At the PET-OMat-S (machine-learned potential) level, Co$_4$AgAl$_5$ in P4/mmm shows a B$_0$ of 144 GPa.
According to PET-MAD-S 1.6 (machine-learned potential), ZrTa2W8 in C2/m has a B$_0$ of 199 GPa.
According to GFN1-xTB (tight binding), 2H-SiC in P6$_3$mc has a B$_0$ of 203 GPa. Measurements on SiC (phase not stated) find a bulk modulus of 224 GPa.
According to r²SCAN, NbIr$_2$Al$_3$ in P4/mmm (keeping the NbNi$_2$Al$_3$ lattice) has a B$_0$ of 293 GPa.
According to PBEsol, Mn$_3$FeZn$_2$Al$_2$ in Fmmm has a B$_0$ of 142 GPa.
According to MACE-MPA-0 (machine-learned potential), NiIn2S4 in I-4 has a B$_0$ of 25 GPa.
At the PET-OMat-S (machine-learned potential) level, Ni$_3$B$_2$ in Immm shows a B$_0$ of 244 GPa.
According to PBEsol, ZnSnO3 in R32 has a B$_0$ of 171 GPa.
At the MACE-MPA-0 (machine-learned potential) level, Ti2FeNi9 in P4/mmm shows a B$_0$ of 202 GPa.
According to PET-OMat-S (machine-learned potential), MgMnZn in P4/nmm (remark: doubtful: it relaxed to a cell whose proportions differ from the given one's by over 8%) has a B$_0$ of 57 GPa.
According to SevenNet-0 (machine-learned potential), BaSiOSe$_2$ in P2$_1$2$_1$2$_1$ (keeping the SrSiOSe$_2$ lattice) has a B$_0$ of 32 GPa.
According to r²SCAN, LuNi$_2$ Laves phase has a B$_0$ of 143 GPa.
At the Stillinger-Weber (force field) level, monoclinic SSe2TeZn4 in Cm shows a B$_0$ of 79 GPa.
At the r²SCAN level, TiRu$_3$ in Pm$\bar{3}$m shows a B$_0$ of 268 GPa.
According to SG4, Mg$_2$TiCd in P4/mmm has a B$_0$ of 66 GPa.
At the PET-OMAD-S (machine-learned potential) level, MgHfCu$_4$ in F$\bar{4}$3m shows a B$_0$ of 121 GPa.